## OsKOCl4 [C2/m], -0.8% uniaxial strain along [010]
r²SCAN+D3(BJ) results
longest O–neighbour distance in the first coordination sphere: 1.838 Å
average lateral strain: 0.258 %